Simulation summary

At the LDA (VWN) level, InN3ScY (Imm2) (remark: doubtful: it includes the strain energy of another functional's geometry) shows an energy difference ΔE with respect to the C2/m arrangement having 71% dissimilar-atom pairs of -14.77 meV atom⁻¹.